Calculations on an O atom (bonded to 2 In and 2 Zn; 3.20 Å from the defect) at interstitial H (charge -1; as a hydroxyl; nearest metals Zn at 2.4 Å, In at 2.5 Å, Zn at 2.6 Å, In at 2.7 Å and Zn at 2.7 Å) in amorphous In-Zn oxide (In:Zn = 1:2) with LAK on r2SCAN geometries (remark: such values missed their lab check; a learned potential made the glass; it may ionize in a larger cell; metals trap two of the electrons, and in HSE06 such forms are almost never as stable as charge +1) yield a ¹⁷O quadrupole coupling constant (C_Q) of 2.25 MHz.
Calculations on the ligand transfer F* + CH3COCl → Cl* + CH3COF, which hands Cl to a top Li atom (originally bonded to 5 F) on LiF (100) surface (cell area 1.18 nm²) with RPBE//r2SCAN+rVV10 (remark: not checked against measurements) yield an E_ads of the reactant prior to reaction (more negative = stronger binding) of 0.23 eV, an energy of the separated products relative to the separated reactants of 0.33 eV, a ΔE_rxn (separated reactants → adsorbed products, before desorption) of 0.34 eV and an E_des(product) of -0.01 eV.
Calculations on one H2 molecule in GeSe2 with an amorphous structure (at the limiting aperture of a single model cell, centered 2.29 Å from the closest atom of the undeformed glass, with a nearest contact of 2.49 Å from diffusant H to network Se) with transition-state theory on r2SCAN+rVV10 (remark: not checked against measurements; a learned potential made the glass; uncertain by an order of magnitude or more; a real film may be far more permeable) yield a base-10 logarithm of the gas permeability of that cell in mol/(m·s·Pa) at 25 °C in the dilute limit of -21.2, a base-10 logarithm of the gas permeability of that cell in mol/(m·s·Pa) at 200 °C in the dilute limit of -18.1 and a base-10 logarithm of the gas permeability of that cell in mol/(m·s·Pa) at 400 °C in the dilute limit of -16.5.
With r2SCAN ΔSCF on r2SCAN+rVV10 geometries, we obtain for a C atom (bonded to 2 H and 2 C) of intact adsorbed butanal on uncovered (110) face of tungsten (0.88 nm⁻² coverage) (remark: its lab check passed, but had no case like this) a C 1s BE (vs. E_F, one-point calibration to experiment) of 285.01 eV.
With r2SCAN+rVV10, we obtain for BF3 on a suspended single layer of WSe2 (coverage 0.66 × 10¹⁴ cm⁻², molecular state) a d_min(B_ads···Se_surf), nonbonded of 3.03 Å and a maximum change in B–F bond length upon adsorption of 0.004 Å.
With harmonic transition-state theory on rev-vdW-DF2, we obtain for the reaction Hf(Cp)* → Hf(cyclo[CCHCHCHCH])* + H* on Hf/N-terminated HfN(100) (remark: this method missed its lab check on barriers) a log10 of the rate constant of the forward reaction in s⁻¹ at 200 °C of 1.4, a log10 of the rate constant of the forward reaction in s⁻¹ at 300 °C of 3.3, a log10 of the rate constant of the forward reaction in s⁻¹ at 400 °C of 4.7 and a log10 of the reverse rate coefficient in s⁻¹ per surface site at 300 °C, for unit coverages of the reacting species of 2.0.
With HISS, we obtain for substitutional silver on the zirconium site in monoclinic O2Zr (space group P2_1/c) (M_tot = 0 μ_B at q = -1, M_tot = 1 μ_B at q = -2) (remark: the host also self-traps holes; such values missed their lab check) a classical (Franck-Condon) emission energy for radiative hole capture at charge -2 of 1.08 eV and an E_opt (vertical), hole photoionization to the valence band from charge -1 of 3.80 eV.
Calculations on the nearest metal to an H on metal at interstitial H (charge -1) in amorphous In-Zn mixed oxide with a molar In-to-Zn ratio of 1:5 with HSE06 ΔSCF on r2SCAN geometries (remark: not checked against measurements; a learned potential made the glass; without the cell's charged background, about 0.2 eV higher per unit of positive charge; some sites aren't minima in HSE06; some sites include a lasting rearrangement of the glass; most sites probably have a lower form) yield an avg. ΔBE(Zn 2p) (22 Zn sites, vs. mean Zn BE of the defect-free film) of 0.09 eV, a Zn 2p binding energy minus its mean value in the defect-free film (minimum over 22 Zn sites) of -0.40 eV, a highest Zn 2p core-level shift among 22 Zn sites, relative to the mean Zn 2p binding energy of the defect-free film of 0.64 eV, a Zn 2p core-level binding energy shift relative to the Zn average in the defect-free film, averaged over the 19 sites bonded to 3 O and 1 H of 0.08 eV and a Zn 2p core-level binding energy shift relative to the Zn average in the defect-free film, averaged over the 3 sites bonded to 4 O and 1 H of 0.17 eV.
With r2SCAN+rVV10//rev-vdW-DF2, we obtain for the reaction HCHO* → HCO* + H* on Ru(0001) precovered with 2.9 PF3 per nm² (1.02 nm² cell) (remark: the same calculation in rev-vdW-DF2 missed its lab check on clean surfaces' barriers; any barrier to entering the layer is left out) an E_TS − E(gas-phase reactant) of -1.50 eV.
With r2SCAN ΔSCF, we obtain for the complex formed by substitutional fluorine on the oxygen site and substitutional fluorine on the oxygen site in cubic O3Sc2 (charge -2, atom: Sc with 4 O at 2.05 to 2.27 Å and 1 F at 2.13 Å, 1.9 Å from the defect) (remark: such values missed their lab check, which had only other elements) a Sc 2p core-level shift relative to the same site in the perfect crystal of -3.09 eV, a Sc 2p binding energy minus its site-averaged value in the defect-free lattice of -3.12 eV, an initial-state contribution to the Sc 2p core-level shift relative to the same site in the perfect crystal of -1.48 eV and a ΔE_B(Sc 2p) due to final-state effects (vs. the same site in the pristine host) of -1.61 eV.
With transition-state theory with Eckart tunneling on r2SCAN-D4//ωB97X-D3(BJ), we obtain for the gas-phase silylation CrO2Cl2 + Si2Cl6 → CrO2(SiCl3)Cl + SiCl4 (remark: not checked against measurements) a base-10 logarithm of the limiting high-pressure rate constant k_∞ in cm³ molecule⁻¹ s⁻¹ at 100 °C of -46.2, a base-10 logarithm of the limiting high-pressure rate constant k_∞ in cm³ molecule⁻¹ s⁻¹ at 200 °C of -39.7, a base-10 logarithm of the limiting high-pressure rate constant k_∞ in cm³ molecule⁻¹ s⁻¹ at 300 °C of -35.5 and a base-10 logarithm of the limiting high-pressure rate constant k_∞ in cm³ molecule⁻¹ s⁻¹ at 400 °C of -32.4.
With rev-vdW-DF2, we obtain for CH2OH adsorbed on Mo(321) precovered with 1.8 acac per nm² (1.67 nm² cell, acac: acetylacetonate) (remark: this method missed its lab check on clean surfaces; the layer has a lower arrangement that the search missed) an E_f [CH4(g)/H2O(g)/H2(g) reference] of 0.36 eV.